PBEsol ΔSCF on r2SCAN geometries run on α-quartz SiO2 (P3221), S on O's site next to Sn on Si's site, charge 0, atom: S with 1 Si at 2.08 Å and 1 Sn at 2.31 Å, part of the defect (remark: such values missed their lab check, which had only other elements) finished: core-level S 2p binding-energy shift (relative to S on O's site at charge 0) = 0.26 eV
r2SCAN ΔSCF run on diamond cubic Si (Fd-3m), S on Si's site next to Sn on Si's site, charge +2, atom: S with 3 Si at 2.38 to 2.39 Å and 1 Sn at 2.69 Å, part of the defect (remark: such values missed their lab check, which had only other elements; one k-point can split like atoms by about 0.3 eV; less sure, as charge may have moved towards the hole) finished: core-level S 2p binding-energy shift (relative to S on Si's site at charge 0) = 1.23 eV, final-state (screening) part of the S 2p shift (relative to S on Si's site at charge 0) = 0.16 eV
HSE06 ΔSCF on r2SCAN geometries run on m-HfO2, sulfur-hydrogen pair (S_{O}–H_{i}), charge +1, on the O site with 3 Hf at 2.04 to 2.14 Å, atom: S with 5 Hf at 2.37 to 3.20 Å and 8 O at 2.67 to 3.02 Å, part of the defect (remark: such values missed their lab check, which had only other elements) finished: core-level S 2p binding-energy shift (relative to S on O's site at charge 0) = 0.32 eV
HSE06 ΔSCF on r2SCAN geometries run on 4H-SiC (P63mc), S on Si's site, 4H polytype, charge -2, on the Si site with 4 C at 1.88 to 1.89 Å, atom: S with 3 C at 1.86 to 2.33 Å, part of the defect (remark: such values missed their lab check, which had only other elements) finished: core-level S 2p binding-energy shift (relative to S on C's site at charge +2) = -3.03 eV
HSE06 ΔSCF on r2SCAN geometries run on wurtzite ZnO (P6_3mc), sulfur-zinc pair (S_{O}–Zn_{i}), charge +2, atom: S with 5 Zn at 2.28 to 2.40 Å, part of the defect (remark: such values missed their lab check, which had only other elements) finished: core-level S 2p binding-energy shift (relative to S on O's site at charge 0) = 1.33 eV
r2SCAN ΔSCF run on beta-Ga2O3 (C2/m), fluorine-sulfur pair (F_{O}–S_{O}), charge +1, on the O site with 3 Ga at 1.84 to 1.94 Å, atom: S with 3 Ga at 2.18 to 2.31 Å, 1 F at 2.80 Å and 1 O at 2.82 Å, part of the defect (remark: such values missed their lab check, which had only other elements) finished: core-level S 2p binding-energy shift (relative to S on O's site at charge 0) = 0.37 eV, initial-state part of the S 2p shift (relative to S on O's site at charge 0) = 0.39 eV, final-state (screening) part of the S 2p shift (relative to S on O's site at charge 0) = -0.02 eV
HSE06 ΔSCF on HSE06+D3(BJ) geometries run on a-Al2O3/ML-MoS2, S atom (bonded to 1 O at 1.53 Å and 3 Mo at 2.37 to 2.39 Å; 1.5 Å from the defect's centre; 1.3 Å into the monolayer MoS2 from the interface) at an O dangling bond (backed by one Al) (charge +1; 0.2 Å into the amorphous Al2O3 from the interface) in a stack (remark: atoms' shifts narrowly missed their lab check; one small model of the interface; atoms move off their sites) finished: core-level S 2p binding-energy shift (relative to the mean line inside the monolayer MoS2 without the defect) = 3.07 eV
HSE06 ΔSCF on r2SCAN geometries run on 2H-MoS2 (P63/mmc), Cl on S's site, 2H polytype, at the measured lattice, charge +1, atom: S with 3 Mo at 2.40 Å, 3.1 Å from the defect (remark: such values missed their lab check, which had only other elements) finished: core-level S 2p binding-energy shift (relative to the perfect crystal) = 0.48 eV
HSE06 ΔSCF on r2SCAN geometries run on diamond-cubic Ge, sulfur-vacancy complex (S_{Ge}–V_{Ge}), at the measured lattice, charge -2, atom: S with 3 Ge at 2.41 to 2.42 Å, part of the defect (remark: such values missed their lab check, which had only other elements; one k-point can split like atoms by about 0.3 eV) finished: core-level S 2p binding-energy shift (relative to S on Ge's site at charge 0) = 0.03 eV
r2SCAN ΔSCF run on C (Fd-3m), sulfur-hydrogen pair (S_{C}–H_{i}), charge +1, atom: S with 1 H at 1.28 Å and 4 C at 1.71 to 1.80 Å, part of the defect (remark: such values missed their lab check, which had only other elements) finished: core-level S 2p binding-energy shift (relative to S on C's site at charge +2) = -2.50 eV, initial-state part of the S 2p shift (relative to S on C's site at charge +2) = -2.58 eV, final-state (screening) part of the S 2p shift (relative to S on C's site at charge +2) = 0.08 eV
r2SCAN ΔSCF run on 2H-WS2 (P6_3/mmc), nitrogen-vacancy pair (N_{S}–V_{S}), 2H polytype, at the measured lattice, charge -1, atom: S with 3 W at 2.37 to 2.39 Å, 3.2 Å from the defect (remark: such values missed their lab check, which had only other elements) finished: core-level S 2p binding-energy shift (relative to the perfect crystal) = -0.56 eV, initial-state part of the S 2p shift (relative to the perfect crystal) = -0.59 eV, final-state (screening) part of the S 2p shift (relative to the perfect crystal) = 0.03 eV
HSE06 ΔSCF on r2SCAN geometries run on wurtzite GaN, sulfur-vacancy pair (S_{N}–V_{N}), charge 0, atom: S with 4 Ga at 2.26 to 2.40 Å, part of the defect (remark: such values missed their lab check, which had only other elements) finished: core-level S 2p binding-energy shift (relative to S on N's site at charge +1) = -0.48 eV
PBEsol ΔSCF on HSE06+D3(BJ) geometries run on a-SiO2/ML-MoS2, S atom (bonded to 1 O at 1.57 Å and 3 Mo at 2.36 to 2.38 Å; 1.6 Å from the defect's centre; 1.2 Å into the monolayer MoS2 from the interface) at an O dangling bond (backed by one Si) (charge +1; 0.3 Å into the amorphous SiO2 from the interface) in a stack (remark: atoms' shifts narrowly missed their lab check; one small model of the interface; atoms move off their sites) finished: core-level S 2p binding-energy shift (relative to the mean line inside the monolayer MoS2 without the defect) = 3.14 eV, initial-state part of the S 2p shift (relative to the mean line inside the monolayer MoS2 without the defect) = 2.99 eV, final-state (screening) part of the S 2p shift (relative to the mean line inside the monolayer MoS2 without the defect) = 0.15 eV
HSE06 ΔSCF on HSE06+D3(BJ) geometries run on h-BN on monolayer MoS2, S atom (bonded to 3 Mo at 2.39 Å; 1.5 Å into the monolayer MoS2 from the interface) in a stack (remark: atoms' shifts narrowly missed their lab check; one small model of the interface) finished: core-level S 2p binding-energy shift (relative to the mean line inside the monolayer MoS2) = 0.00 eV
r2SCAN ΔSCF run on wurtzite AlN, sulfur-vacancy pair (S_{N}–V_{N}), charge 0, atom: S with 4 Al at 2.21 to 2.31 Å, part of the defect (remark: such values missed their lab check, which had only other elements) finished: core-level S 2p binding-energy shift (relative to S on N's site at charge +1) = -0.58 eV, initial-state part of the S 2p shift (relative to S on N's site at charge +1) = -0.43 eV, final-state (screening) part of the S 2p shift (relative to S on N's site at charge +1) = -0.15 eV
PBEsol ΔSCF on r2SCAN geometries run on bixbyite In2O3, sulfur dopant on an oxygen site (S_{O}), charge +2, atom: S with 1 O at 1.68 Å and 3 In at 2.37 to 2.63 Å, part of the defect (remark: such values missed their lab check, which had only other elements) finished: core-level S 2p binding-energy shift (relative to S on O's site at charge 0) = 2.67 eV
HSE06 ΔSCF on r2SCAN geometries run on zinc-blende Si0.5Ge0.5, sulfur dopant on a silicon site (S_{Si}), an ordered alloy, charge +2, atom: S with 4 Ge at 2.50 to 2.52 Å, part of the defect (remark: such values missed their lab check, which had only other elements; one k-point can split like atoms by about 0.3 eV; less sure, as charge may have moved towards the hole) finished: core-level S 2p binding-energy shift (relative to S on Si's site at charge 0) = 1.33 eV